DFT results

* MgPdAu6 (Fmmm): r²SCAN quadrupole coupling size (Pd) 78.9 MHz, highest NQR line (Pd) 23.0 MHz
* orthorhombic GaCo2 (#62): r²SCAN states at the Fermi level 0.36 per eV per atom
* tetragonal Ga8RhY2 (#123): r²SCAN mean Bader charge (Y) 1.50 e, mean Bader charge (Rh) -1.08 e, mean Bader charge (Ga) -0.24 e
* monoclinic NaTaAs2O8 (#12): r2SCAN shifted to the HSE06 gap refractive index at 589 nm (along b) 1.81, refractive index at 589 nm (at 6° from a) 1.82, refractive index at 589 nm (nearly perpendicular to the ab plane) 1.85
* trigonal Pb2NaCs3F9 (#164): r²SCAN electrons per atom (filled shells, Cs 5p) 5.9, band centre from the Fermi level (filled shells, Cs 5p) -7.16 eV, electrons per atom (filled shells, Pb 6s) 1.6, band centre from the Fermi level (filled shells, Pb 6s) -5.52 eV, electrons per atom (filled shells, Pb 6p) 0.7, band centre from the Fermi level (filled shells, Pb 6p) -4.66 eV
* tetragonal Zn8Pt4Y (#139): r²SCAN unscreened plasma energy of free electrons 5.38 eV, least unscreened plasma energy over polarisations 4.38 eV, lowest plasmon 13.67 eV, plasmonic quality −ε1/ε2 at 633 nm 1.1, sunlight absorbed by an opaque piece 31 %, daylight through a 10 nm film 44 %
* tetragonal Ga4Ir3Ni (#139): r²SCAN nearest neighbours (Ir–Ga) 2.56 Å, nearest neighbours (Ni–Ga) 2.60 Å
* BaPbCl4 (P4/mmm): r2SCAN+rVV10 shifted to the HSE06 gap onset of direct absorption at 1 per μm 4.82 eV, theoretical onset above band gap 0.59 eV, onset of direct absorption at 10 per μm 5.50 eV, direct absorption at 589 nm 0.00 per μm, efficiency of an ideal solar cell 0.5 μm thick by direct absorption 0.0 %
* orthorhombic FeBa2Se3 (#62): HSE theoretical band gap 2.46 eV
* monoclinic BiInPd4 (#12): HSE theoretical band gap with spin-orbit coupling 0.00 eV
* tetragonal Ga3Sc2Ca (#123): r²SCAN absorption of a small sphere in water (400 to 700 nm) 15 μm²/μm³, absorption of a small sphere in water (700 to 1350 nm) 4.7 μm²/μm³
* triclinic Co3O2F4 (#2): r2SCAN+U gap slope with pressure -26.8 meV/GPa, theoretical gap slope with log volume 3.36 eV, theoretical least direct gap slope with log volume 3.25 eV, log moment slope with log volume 0.20, hydrostatic bulk modulus 125 GPa